Computed values

We ran r²SCAN on Ti2MnNiPt2Ga2 (No. 115) and found that its n(Ti 3d) per atom summed over filled states is 2.9, its centroid of the occupied Ti 3d PDOS (E_F = 0) is -2.51 eV, its n(Mn 3d) per atom summed over filled states is 5.7, its centroid of the occupied Mn 3d PDOS (E_F = 0) is -2.86 eV, its n(Ni 3d) per atom summed over filled states is 8.8 and its centroid of the occupied Ni 3d PDOS (E_F = 0) is -2.29 eV.

When 4H hexagonal perovskite BaCrO3 is calculated with r2SCAN+U, the ρλ figure of merit along the worst transport axis is 41.1 ×10⁻¹⁶ Ω m² and the current spin polarization is 100 %.

We ran r²SCAN on La2ZnRuO6 (No. 11) and found that its electron effective mass m* is 11.00 m_0.

We ran r²SCAN on pyrite-type ZnSe2 (No. 205) and found that its shear modulus of elasticity is 30.3 GPa, its elastic modulus is 78.9 GPa, its negative ratio of transverse to axial strain is 0.30, its ρ_calc is 5.91 g/cc, its incompressibility K is 66.5 GPa and its universal anisotropy is 1.0.

When C8H12Cl2N2O2 (P-1) is calculated with r2SCAN+rVV10, the n(C 2p) per atom summed over filled states is 2.6, the DOS-weighted average of E − E_VBM over occupied C 2p states is -5.39 eV, the n(H 1s) per atom summed over filled states is 0.7, the DOS-weighted average of E − E_VBM over occupied H 1s states is -5.41 eV, the n(O 2p) per atom summed over filled states is 4.7 and the DOS-weighted average of E − E_VBM over occupied O 2p states is -2.83 eV.

When La2TaIr3Si4 (No. 115) is calculated with r²SCAN, the CIELAB lightness is 74, the CIELAB a* is 4, the b* (CIELAB color) is 1 and the colour coordinate C* (CIELAB) is 4.

We ran r2SCAN+rVV10 on Sn4SbSe7 (No. 8) and found that its elastic stiffness C11 is 49.0 GPa, its elastic stiffness C12 is 34.0 GPa, its elastic stiffness C13 is 21.6 GPa, its elastic stiffness C22 is 72.9 GPa, its elastic stiffness C23 is 28.2 GPa and its elastic stiffness C33 is 37.8 GPa.

When CsPbInBr6 (No. 149) is calculated with r2SCAN+rVV10, the in-plane electron effective mass m*_ab is 1.2 m_0 and the effective mass of electrons along the crystallographic c axis is 0.86 m_0.